Calculated properties

Cr4TlGa (space group P4/nmm)
functional: GGA-PBEsol
remark: doubtful
density of states within about 0.4 eV of the Fermi energy: 0.823 states/eV per atom
spin polarization ratio near the Fermi energy: 1.09 %
maximum site-projected spin moment: 0.805 Bohr magnetons